## In3Ga2P3As2 [Imm2], +1% biaxial strain in the (001) plane
r2SCAN+D4 results
ΔE vs. the undeformed cell: 1.545 meV/atom
average in-plane stress (tensile positive): 1.009 GPa

## ordered ZrS0.75Se0.25Te [#156]
HSEsol+SOC results
calculated energy band gap: 0.00 eV

## ZnAlPTe [R3m]
GGA-PBEsol results
orientationally averaged effective hole mass (harmonic average): 0.251 m_e
modulus of rigidity (Hill average): 33.60 GPa
Hill-averaged Young's modulus: 86.27 GPa
elastic modulus C11: 118.9 GPa
elastic modulus C12: 43.57 GPa

## Ti4GaSi [I422]
MACE-MPA-0 (machine-learned potential) results
elastic modulus C44: 62.77 GPa
Voigt-Reuss-Hill Poisson ratio ν_VRH: 0.328
longitudinal acoustic velocity (polycrystalline average): 6.577 km s⁻¹
aggregate shear-wave velocity VS: 3.329 km s⁻¹
Debye characteristic temperature from elastic data: 441.5 K

## Co3Ru3NbTa [#99]
GGA-PBEsol results
B0: 281 GPa

## HfAg3NaS4 [#215]
GGA-PBEsol results
elastic modulus C44: 9.93 GPa
Voigt-Reuss-Hill Poisson ratio ν_VRH: 0.339
longitudinal acoustic velocity (polycrystalline average): 3.412 km s⁻¹
aggregate shear-wave velocity VS: 1.685 km s⁻¹
Debye characteristic temperature from elastic data: 194.5 K

## VW2N3 [Cm]
LDA results
electronic DOS in a window of about ±0.2 eV centered on the Fermi energy: 0.517 states/eV per atom

## SnCs2Cl4Br2 [#139]
PBEsol+D3(BJ)-ATM results
cell volume per atom: 29.9 Å3/atom

## Zn2Co3Hf [#123]
PET-OMat-S (machine-learned potential) results
cell volume per atom: 13.2 Å3/atom

## AlCu4Sc [#216]
SevenNet-0 (machine-learned potential) results
remark: without LO-TO splitting
highest phonon wavenumber at q = 0 (without LO–TO splitting): 321 cm-1

## ordered In0.25Al0.75P0.5Sb0.25As0.25 [#38]
GFN1-xTB (tight binding) results
Γ-point frequency of the computational cell's topmost phonon branch: 394.7 cm-1

## TiMoS4 [R3m], -2.4% uniaxial strain along [1-100]
r2SCAN+D3(BJ) results
remark: without LO-TO splitting
highest phonon wavenumber at q = 0 (without LO–TO splitting): 460 cm-1